Calculated properties

formula  case  method  remark  result
gas-phase reaction Al(C2H5)Cl2 → Al(C2H5)Cl + Cl  -  PBE0-D3(BJ)  not checked against measurements  molar reaction enthalpy at 298 K 482.7 kJ/mol; molar reaction entropy at 298 K, 1 bar 139 J/(mol K)
gas-phase abstraction from TiBr4 by SiH3 to form TiBr3 and SiH3Br  -  CCSD(T)//ωB97X-D3(BJ)  the same calculation in ωB97M-V missed its lab check on transition metals' reaction enthalpies  ΔH of reaction at 298 K -71.8 kJ/mol
gas-phase reaction Si(CH3)3(OCH3) + SiH(OSiH3)3 → SiH(CH3)3 + Si(OCH3)(OSiH3)3  second reactant: a molecular model of a hydride; surface modeled: silica  PW6B95-D3(BJ)//ωB97X-D3(BJ)  not checked against measurements  ΔH of reaction at 298 K -12.7 kJ/mol
gas-phase reaction ZrI4 + H2S → ZrI3(SH) + HI  -  PBE0-D3(BJ)  not checked against measurements  enthalpy change of the reaction at 298 K 52.7 kJ/mol; ΔS of reaction at T = 298 K and p = 1 bar 26 J/(mol K)
the gas-phase reaction ZnMe(NiPr2) → ZnMe(NHiPr) + propene  -  r2SCAN-D4//PBE0-D3(BJ)  not checked against measurements  enthalpy change of the reaction at 298 K 77.3 kJ/mol
gas-phase reaction Ga(iPr)3 + H2O → Ga(iPr)2(OH) + C3H8  -  CCSD(T)//PBE0-D3(BJ)  not checked against measurements  enthalpy change of the reaction at 298 K -94.3 kJ/mol
gas-phase reaction Sn(vinyl)Cl3 → SnHCl3 + C2H2  -  CCSD(T)//PBE0-D3(BJ)  not checked against measurements  enthalpy change of the reaction at 298 K 169.2 kJ/mol
gas-phase reaction Al(C2H5)2(CH3) → AlH(C2H5)(CH3) + C2H4  -  r2SCAN+rVV10//PBE0-D3(BJ)  the same calculation in ωB97M-V missed its lab check  molar reaction enthalpy at 298 K 128.2 kJ/mol
gas-phase reaction Si(CH3)3(OC(CH3)(CHC(CH3)(O))) → Si(CH3)3(OH) + CH3C(O)CHCCH2  -  ωB97M(2)//PBE0-D3(BJ)  not checked against measurements  molar reaction enthalpy at 298 K 126.8 kJ/mol
the gas-phase addition OsO4 + NH3 → OsO3(NH2)(OH)  -  ωB97M-V//ωB97X-D3(BJ)  not checked against measurements  ΔH of reaction at 298 K 73.8 kJ/mol; reaction free energy ΔG at 100 °C and 1 bar 120.1 kJ/mol; reaction free energy ΔG at 200 °C and 1 bar 132.4 kJ/mol; reaction free energy ΔG at 300 °C and 1 bar 144.4 kJ/mol; reaction free energy ΔG at 400 °C and 1 bar 156.2 kJ/mol
gas-phase reaction SiF3(NHiPr) → SiHF3 + HN=CMe2  -  r2SCAN-D4//PBE0-D3(BJ)  not checked against measurements  enthalpy change of the reaction at 298 K 156.9 kJ/mol
the gas-phase reaction AlHI2 → AlI + HI  -  optB88-vdW//PBE0-D3(BJ)  the same calculation in ωB97M-V missed its lab check  molar reaction enthalpy at 298 K 185.0 kJ/mol